DFT results

DFT-LDA predicts that the (111) facet of cubic Cs2SnCl6 (cesium hexachlorostannate) in Fm-3m, No. 225 (5.8 Å film) has an electron affinity of 4.16 eV.

DFT (r2SCAN) predicts that monoclinic KAgSb2S4(100) surface in C2, No. 5 (6.8 Å film) has a mean distance to the nearest neighbour of 2.533 Å, a distance between the film's outermost nuclei of 6.147 Å and a shortest distance between two atoms of 2.433 Å.

HSE06@PBE gives the (010) surface of SnGeN2 in Ima2 (7.8 Å film) a computed band gap of 1.91 eV.

DFT (PBEsol) predicts that Sb substituting for Si (site 2 of 2) in HfZrSi2O8 in I-4m2 (16.7% Sb) has a lattice constant a of 6.631 Å, a lattice constant c of 6.147 Å, a mean distance from the doped site to its 4 nearest neighbours of 1.925 Å and a change in volume per atom of 4.226 %.

DFT (PBE) predicts that the (111) facet of cubic Ni3Si (trinickel silicide) in Pm-3m, No. 221 (4.0 Å film) has a density of states within about 0.2 eV of the Fermi level of 1.139 states/eV per atom.

DFT (PBEsol) gives orthorhombic NiCu3(110) surface in Pmmm, No. 47 (8.2 Å film) (remark: doubtful) a density of states within about 0.2 eV of the Fermi level of 0.608 states/eV per atom.

r2SCAN+D3(BJ) gives a neutral O interstitial in trigonal PtTe2 (platinum ditelluride) in P-3m1, No. 164 (27-atom cell) a density of states within about 0.4 eV of the Fermi level of 0.308 states/eV per atom.

DFT (PBE) predicts that Fe substituting for Ru in a sheet of RuOCl2 (under -1% of biaxial strain in its plane, 11.1% Fe) (remark: doubtful) has a density of states within about 0.4 eV of the Fermi level of 0.352 states/eV per atom, a spin polarisation near the Fermi level of -0.48 % and a net spin moment of the cell of 2.742 μB.